Compound	Space group	Functional	Result
Ga2Cu4Sr	No. 140	DFT (r2SCAN)	average volume per atom 16.2 Å³ per atom
GaSi3C3N	No. 6	DFT (r2SCAN)	single-crystal elastic constant C11 539 GPa; single-crystal elastic constant C12 60.0 GPa; single-crystal elastic constant C13 65.7 GPa; single-crystal elastic constant C22 489 GPa; single-crystal elastic constant C23 112 GPa; single-crystal elastic constant C33 482 GPa
Nb5B2P	No. 140	DFT (r2SCAN)	average net Bader charge per Nb atom 0.89 e; average net Bader charge per B atom -1.36 e; average net Bader charge per P atom -1.72 e
LaPt9In2	R-3m	DFT (r2SCAN)	average Bader volume of La 19.7 Å^3; average Bader volume of Pt 18.3 Å^3; average Bader volume of In 17.3 Å^3
BaCuCmSe3	No. 63	r2SCAN+rVV10	net magnetic moment 0.00 μB per formula unit
ZnCu2Ni2	No. 12	DFT (r2SCAN)	shear modulus G 63.4 GPa; modulus of elasticity 170 GPa; Poisson coefficient 0.34; ρ_calc 9.14 g/cm³; K 178 GPa; universal elastic anisotropy index 1.8
C28H28N4O2S2	No. 2	hybrid DFT (HSE06)	calculated bandgap 3.09 eV
PuMg2As2	P-3m1	DFT (r2SCAN)	first-neighbor distance r(Mg–As) 2.63 Å; first-neighbor distance r(Pu–As) 3.08 Å
Ag3La6N2	No. 139	DFT (r2SCAN)	real part ε1 of the complex permittivity for 633 nm light -3.8; ε″(633 nm) 7.9
Zr10C9	No. 15	DFT (r2SCAN)	average net Bader charge per Zr atom 1.86 e; average net Bader charge per C atom -2.07 e
Hf3Fe2Ga6	Pmmn	DFT (r2SCAN)	Hf 5d partial density of states at the Fermi level per eV per Hf atom 0.57; Fe 3d partial density of states at the Fermi level per eV per Fe atom 0.56; Ga 4s partial density of states at the Fermi level per eV per Ga atom 0.015; Ga 4p partial density of states at the Fermi level per eV per Ga atom 0.14
TaZr2Se6	No. 12	r2SCAN+rVV10	formation energy per atom -1.32 eV atom⁻¹
Sb4O5F2	No. 14	r2SCAN+rVV10	EFG tensor eigenvalue Vzz for F 9.09 ×10²¹ V/m²; EFG asymmetry (F) 0.04
Al3V2Ti2	No. 65	DFT (r2SCAN)	R(450 nm) 51 %; R(550 nm) 56 %; R(633 nm) 58 %; R(650 nm) 58 %
Ca2AlSi	P21/m	DFT (r2SCAN)	abs. cross section per particle volume (small sphere in water, 400–700 nm) 16 μm²/μm³; abs. cross section per particle volume (small sphere in water, 700–1350 nm) 5.5 μm²/μm³
CmOBr	No. 129	r2SCAN+rVV10 shifted to the HSE06 gap	ordinary refractive index at 589 nm 2.16; refractive index at 589 nm for light polarized along c 2.09